First-principles data

crystal	symmetry	system	method	remark	result
SnGe4Si	P3m1	-	PBEsol	-	formation energy 0.06 eV per atom
(001) B20 RuGe surface	-	9.7 Å film	LAK	doubtful: it includes the strain energy of another functional's geometry	surface energy 1.48 J/m²
FeGe2TaO6	Fm-3m	-	PBEsol	doubtful	density of states within about 0.4 eV of the Fermi level 0.298 states/eV per atom; spin polarisation near the Fermi level -91.24 %
TaMoC2	Imm2	tungsten at the tantalum position, 25% W	r2SCAN	-	density of states within about 0.4 eV of the Fermi level 0.436 states/eV per atom